When the (101) α-Zn3P2 surface is calculated with the study of adsorption in HSE06+D4 (starting from r2SCAN's structures), the E_ads of CO (HSE06+D4) is -0.33 eV.
When the (011) double perovskite La2NiIrO6 surface is calculated with r2SCAN+U, the H adsorption energy at an anion site is -1.15 eV.
When monoclinic RbSi2P3 (space group No. 15) is calculated with r2SCAN meta-GGA, the enthalpy of formation is -0.4 eV atom⁻¹.
When the (115) monoclinic Mg4Zn7O11 surface (space group No. 9) is calculated with r2SCAN meta-GGA, the surface energy is 1.2 J/m².
When MgInAs (space group P21/m) is calculated with r2SCAN meta-GGA, the enthalpy of formation is -0.4 eV atom⁻¹.
We ran r2SCAN meta-GGA on WTc3C2 (space group P63/mmc) and found that its K0 is 359 GPa.
When trigonal B13C3N12 (space group No. 164) is calculated with HSE06 hybrid DFT, the theoretical smallest direct gap is 2.22 eV.
When tetragonal Ba3TiO5 (space group No. 130) is calculated with r2SCAN meta-GGA, the enthalpy of formation is -3.2 eV atom⁻¹.
We ran r2SCAN meta-GGA on LiScHfZrS6 (space group C2) and found that its r2SCAN-calculated ε_inf is 6.87.
We ran G0W0 with spin-orbit coupling on tetragonal ordered AlSb0.5P0.5 (space group No. 122) and found that its theoretical energy band gap is 2.0 eV.
We ran r2SCAN+D4 on Bi2SeS2 (space group P21/m) and found that its cell volume per atom is 29 A^3/atom.
We ran r2SCAN+D4 on Sb9Te4 (space group R-3m) and found that its enthalpy of formation is 0.0 eV atom⁻¹.
When copper dissolved at low concentration in tetragonal Y16CuSi11 (space group No. 81) is calculated with r2SCAN meta-GGA, the enthalpy of solution of the dopant is 0.78 eV, the dissolution energy per dopant atom at saturation is 1.18 eV and the volume change per dopant atom is -1.2 Å³.
When the (11-20) hexagonal CrV2Te3 surface (space group No. 182) (slab: large) is calculated with RPBE, the hydrogen adsorption energy calculated with the RPBE functional is -0.10 eV.
We ran r2SCAN meta-GGA on monoclinic ReIrSi2 (space group No. 4) and found that its K0 is 206 GPa.
We ran r2SCAN+U+rVV10 on Co2TaAsO6 (space group P-3) and found that its enthalpy of formation is -2.0 eV atom⁻¹.
We ran HSE06 hybrid DFT on Sr3VO5 (space group P4/ncc) and found that its theoretical energy band gap is 2.6 eV.
When tetragonal KNaCaSnO4 (space group No. 82) is calculated with HSE06 hybrid DFT, the theoretical smallest direct gap is 4.40 eV and the density ρ is 3.42 g/cm³.
We ran r2SCAN meta-GGA on Au5Zn (space group Cmmm) and found that its density ρ is 17.11 g/cm³, its E_hull (compound itself excluded from the hull) is 10 meV/atom, its E_coh per atom is 3.19 eV atom⁻¹ and its total density of states (TDOS) at EF is 0.30 per eV per atom.
We ran r2SCAN+rVV10 on orthorhombic Li7Be4Mo9Si14N36 (space group No. 38) and found that its Wulff-averaged surface energy is 1.05 J/m², its surface area fraction of the dominant form on the equilibrium crystal shape is 77 %, its flatness of the crystal's equilibrium form is 6.05, its elongation of the equilibrium morphology is 1.04, its Wadell sphericity of the Wulff polyhedron is 0.56 and its formation energy ΔEf for a 5 nm crystallite is -1.049 eV atom⁻¹.
When Ba11SrLu23AgO48 (space group P1) is calculated with HSE06 hybrid DFT, the theoretical band gap including spin-orbit coupling is 1.78 eV.
When the (21-30) surface of Hf3V2Si3 (space group P63/mcm) is calculated with r2SCAN meta-GGA, the vacuum work function is 4.0 eV.
We ran r2SCAN meta-GGA on hydrogen at an interstitial site in orthorhombic WCoB (space group No. 62) and found that its binding energy of a single interstitial H atom is -1.00 eV, its change in cell volume induced by one extra hydrogen atom is 2.2 Å³ and its total magnetic moment of the cell with one extra H atom relative to the pristine cell is 0.00 μ_B.
When rhombohedral ScGaO3 (space group No. 148) is calculated with DFT (PBEsol), the cell volume per atom is 11 A^3/atom.
We ran r2SCAN+rVV10 on Ca2Ag2Bi2Ge2(OH)2S7 (space group P21/m) and found that its density ρ is 5.20 g/cm³, its E_hull (compound itself excluded from the hull) is 95 meV/atom and its E_coh per atom is 3.88 eV atom⁻¹.
We ran HSE06 hybrid DFT on triclinic C16H19 (space group No. 2) and found that its theoretical energy band gap is 3.3 eV.
When orthorhombic Ca5Mn2O8 (space group No. 71) is calculated with r2SCAN+U, the rigidity modulus is 73 GPa and the E-modulus is 182 GPa.
We ran r2SCAN+rVV10 on tetragonal KRhTe (space group No. 129) and found that its rigidity modulus is 15 GPa and its E-modulus is 39 GPa.
We ran r2SCAN meta-GGA on LiNd2I3 (space group I4/mmm) (remark: 4f moments left out) and found that its total magnetic moment per atom is 0.0 μB per atom.
When half-Heusler ErNiSb is calculated with r2SCAN+rVV10 (remark: 4f moments left out), the total magnetic moment per atom is 0.0 μB per atom.
When ZnBeTe2 (space group I-42d) is calculated with r2SCAN+rVV10, the K0 is 56 GPa.
When the (112) orthorhombic WNiBe surface (space group No. 74) (non-spin-polarized) is calculated with r2SCAN meta-GGA, the surface energy is 3.3 J/m².